First-principles data

Q: What does DFT-HSE06 give for Ga on As's site next to Ga on As's site in zinc-blende GaAs in F-43m (charge 0, spin 1, about Cs symmetry, nucleus: As with 4 Ga at 2.45 to 2.48 Å, 3.92 Å from the atom with the most spin, mean of 2 alike) (remark: the ground state is unsure)?
A: The quadrupole coupling eQVzz/h of ⁷⁵As is 9.23 MHz, the field-gradient asymmetry η is 0.80, the net spin on the atom (in its Voronoi cell) is 0.037 electrons, the net s spin on the atom (in its PAW sphere) is 0.002 electrons and the net p spin on the atom (in its PAW sphere) is 0.020 electrons.